Calculated properties

Task: estimate the the study of adsorption in HSE06 (starting from r²SCAN's structures) result for the (001) surface plane of Ge3 Ni2 O8 [C2/m, No. 12].
Answer: adsorption energy of CO by HSE06 0.00 eV

Q: What does r2SCAN meta-GGA give for the V_N× defect in Fe2 Ge2 La2 N1 [C2/m, No. 12]?
A: The change of the net moment by a vacancy is 0.00 μB.

Task: estimate the r²SCAN+U result for the V_O× defect in Ge1 Ni4 O8 Ti1 [F-43m, No. 216] (O-rich).
Answer: formation energy 4.45 eV

Task: estimate the HSE06 hybrid DFT result for BaCa2Si3O9 [P-1].
Answer: calculated band gap 6.51 eV

Task: estimate the r²SCAN+rVV10 result for NiAs-type aluminum arsenide [P6_3/mmc, No. 194].
Answer: net magnetic moment 0.00 μB/atom

Q: What does r2SCAN meta-GGA give for the H_i defect in Ag2 P3 [C2/m, No. 12]?
A: The binding energy of one added H atom is -1.12 eV and the volume that one added H atom takes up is 9.2 Å³.

Q: What does the study of adsorption in HSE06 (starting from r²SCAN's structures) give for the (001) surface of ZrS [P4/nmm]?
A: The adsorption energy of H by HSE06 is 0.18 eV.

Q: What does r2SCAN meta-GGA give for the (110) surface plane of La4 Mg3 O9 [Cc, No. 9]?
A: The surface energy is 0.95 J/m2.